Simulation summary

With rev-vdW-DF2, we obtain for TaCpN adsorbed on N-terminated ε-TaN(10-11) a Ta-N bond length within the adsorbate of 2.07 Å.